Q: What does HSE give for NaInTe2 (space group I-42d)?
A: The calculated minimum direct band gap is 2.11 eV and the calculated E_g^SOC is 1.90 eV.

Q: What does band alignment in G0W0 (on r2SCAN's bands) give for Sc2GeTe4(100) surface (space group C2/m)?
A: The ionization energy (G0W0) is 5.39 eV and the one-shot GW electron affinity at the most stable facet is 4.40 eV.

Q: What does r²SCAN give for ErCoC2 (space group Amm2)?
A: The ρ is 8.99 g/cm^3, the formation energy with respect to competing phases is -64 meV/atom and the total DOS at the Fermi energy is 0.35 per eV per atom.

Q: What does vdW-DF3-opt2 give for CsRhP (space group P4/nmm)?
A: The elongation of the equilibrium morphology is 1, the flatness of the Wulff construction is 3.75, the percentage of total facet area from the dominant form in the equilibrium morphology is 61 %, the mean specific surface energy of the Wulff polyhedron is 0.27 J m⁻² and the ΔE_f (5 nm particle) is -0.563 eV/atom.

Q: What does a constant relaxation time in r2SCAN with spin-orbit coupling give for Ba2ZnSb2 (space group Ibam) (temperature: 300, doping: 20)?
A: The thermopower at 300 K for electron doping of 10²⁰ cm⁻³ within the constant scattering time approximation is -154 μV K⁻¹ and the Seebeck coefficient at 300 K and a hole concentration of 10²⁰ cm⁻³ in the constant relaxation time approximation is 110 μV K⁻¹.

Task: estimate the r²SCAN result for Sc2Nb3Si3 (space group Cmcm).
Answer: E_form -0.74 eV/atom

Task: estimate the r²SCAN result for ZrPt2Cu (space group P4/mmm).
Answer: magnetic moment per atom 0.00 Bohr magnetons per atom

Q: What does r²SCAN give for La5Pb3C(11-22) surface (space group P63/mcm)?
A: The γ_surf is 0.74 J m⁻².

Task: estimate the r²SCAN result for Co in an interstitial position (Co_i) in Nb5N6 (space group P63/mcm).
Answer: E_b of one added Co atom -1.58 eV, relaxation volume Ω_rel of an interstitial cobalt atom 3.6 Å^3 and difference in total cell magnetic moment (with minus without one interstitial Co atom) 1.84 Bohr magnetons

Task: estimate the r²SCAN result for Ba5In2Al3Sn(0001) surface (space group P-6m2).
Answer: adsorption energy of intact CH4 (r²SCAN) -0.12 eV

Q: What does r2SCAN+rVV10 give for monoclinic VTe2 (space group C2/m) (remark: the magnetic order is undecided)?
A: The magnetic moment per atom is 0.50 Bohr magnetons per atom.

Q: What does r2SCAN+U give for CuFeO(PO4) (space group Pnma)?
A: The E_form is -1.87 eV/atom.

Task: estimate the HSE result for Cu4ZrS4 (space group I-42m).
Answer: mean atomic volume 18.9 Å³ per atom

Q: What does r2SCANh give for AgCu15Mo8O32 (space group C2)?
A: The calculated E_g^SOC is 2.20 eV, the ρ is 5.03 g/cm^3 and the formation energy with respect to competing phases is 59 meV/atom.

Task: estimate the G₀W₀@r2SCAN result for ZrSnO4 (space group P2/c) (start: r²SCAN).
Answer: lowest direct QP gap from one-shot GW starting from r2SCAN 5.80 eV and direct QP gap minus fundamental QP gap (G_0W_0 from r2SCAN) 0.09 eV

Q: What does r²SCAN give for PrMg2Ni9 (space group R-3m) (remark: 4f moments left out)?
A: The magnetic moment per atom is 0.27 Bohr magnetons per atom.

Q: What does r²SCAN give for Ti2VTe4(100) surface (space group C2/m) (slab: large)?
A: The ΔE_H* (r2SCAN) is 0.09 eV.

Task: estimate the r²SCAN result for Ag2SnSe3 (space group Cmc21).
Answer: E_form -0.28 eV/atom

Q: What does r²SCAN give for Cu4TeS3 (space group P3m1)?
A: The mean atomic volume is 18.5 Å³ per atom.

Q: What does r²SCAN give for Bi3InO6(110) surface (space group Cmc21)?
A: The E_vac − E_VBM is 5.75 eV.

Task: estimate the r²SCAN result for MnCoGe (space group P63mc).
Answer: bulk modulus B 132 GPa

Task: estimate the r2SCAN+rVV10 result for In5AsP4(101) surface (space group I-4).
Answer: γ_surf 1.00 J m⁻²

Task: estimate the r²SCAN result for ZrPtSi(101) surface (space group Pnma).
Answer: vacuum work function 3.68 eV

Task: estimate the r2SCAN+rVV10 result for wurtzite-derived Mg2SbN3(001) surface (remark: may be polar).
Answer: γ_surf 1.84 J m⁻²